DFT results

crystal & case & functional & remark & lowest formation energy plus long-range migration barrier (charge +1) [eV] \\
\hline
interstitial H in amorphous Sn-Zn oxide (Sn:Zn = 1:1) & 155-atom sample no. 5, Fermi level at the conduction band minimum, against ½H2 & DFT-r2SCAN & a learned potential made the glass; the activation energy is too high, to judge by measurements on In-Ga-Zn oxides & -0.15 \\
hydrogen interstitial in low-density a-InGaZnO$_4$ with a density of 4.75 g cm⁻³ & Δμ = 0 relative to ½H$_2$, E$_F$ = CBM, sample 4 with 168 atoms & HISS & a learned potential made the glass; the activation energy is too high, to judge by measurements & 0.58 \\
H interstitial in 3:1:1 (In:Ga:Zn) amorphous In-Ga-Zn oxide & Δμ = 0 relative to ½H$_2$, E$_F$ = CBM, sample 5 with 168 atoms & DFT-r2SCAN & a learned potential made the glass; the activation energy is too high, to judge by measurements & -0.08 \\
interstitial H in amorphous In-Si oxide (In:Si = 5:1) & 155-atom sample no. 5, Fermi level at the conduction band minimum, against ½H2 & DFT-HSE06 & a learned potential made the glass; the activation energy is too high, to judge by measurements on In-Ga-Zn oxides & 0.06 \\
H interstitial in 3:1:2 (In:Si:Zn) amorphous In-Si-Zn oxide & Δμ = 0 relative to ½H$_2$, E$_F$ = CBM, sample 3 with 145 atoms & DFT-r2SCAN & a learned potential made the glass; the activation energy is too high, to judge by measurements on In-Ga-Zn oxides & 0.07 \\
interstitial hydrogen in amorphous indium titanium oxide (In:Ti = 5:1) & Δμ = 0 relative to ½H$_2$, E$_F$ = CBM, sample 1 with 155 atoms & HISS & a learned potential made the glass; the activation energy is too high, to judge by measurements on In-Ga-Zn oxides; the highest saddle's energy is only estimated & 0.47 \\
interstitial hydrogen in amorphous indium tungsten oxide (In:W = 5:1) & Δμ = 0 relative to ½H$_2$, E$_F$ = CBM, sample 2 with 165 atoms & DFT-HSE06 & a learned potential made the glass; the activation energy is too high, to judge by measurements on In-Ga-Zn oxides & 0.64 \\
interstitial hydrogen in amorphous indium tungsten oxide (In:W = 14:1) & mean across samples, E$_F$ at CBM, reservoir ½H$_2$ & DD-PBE0 & a learned potential made the glass; the activation energy is too high, to judge by measurements on In-Ga-Zn oxides & 0.12 \\
H interstitial in 1:1:1 (In:Ga:Mg) amorphous In-Ga-Mg oxide & Δμ = 0 relative to ½H$_2$, E$_F$ = CBM, sample 3 with 154 atoms & HISS & a learned potential made the glass; the activation energy is too high, to judge by measurements on In-Ga-Zn oxides & 1.23 \\
a-SnO$_2$ with interstitial H & mean across samples, E$_F$ at CBM, reservoir ½H$_2$ & DFT-r2SCAN & a learned potential made the glass; the activation energy is too high, to judge by measurements on In-Ga-Zn oxides & -0.67 \\
interstitial hydrogen in amorphous indium silicon oxide (In:Si = 14:1) & Δμ = 0 relative to ½H$_2$, E$_F$ = CBM, sample 3 with 152 atoms & HISS & a learned potential made the glass; the activation energy is too high, to judge by measurements on In-Ga-Zn oxides & 0.10 \\
H interstitial in 4:1:1 (In:Ga:Sn) amorphous In-Ga-Sn oxide & Δμ = 0 relative to ½H$_2$, E$_F$ = CBM, sample 6 with 155 atoms & DFT-HSE06 & a learned potential made the glass; the activation energy is too high, to judge by measurements on In-Ga-Zn oxides & -0.15 \\